DFT results

According to r2SCAN+rVV10, antipolar o-ZrO₂ (Pbca) with 18.8% Tm cation substitution compensated by 4.69% vacancies on the O sublattice (fully relaxed, single Zr₂₆Tm₆O₆₁ SQS) (remark: a more distorted form of the stress-free antipolar phase is lower) has a mean Bader charge of Tm of 2.20 e, a mean Bader charge of Zr of 2.68 e and a mean Bader charge of O of -1.36 e.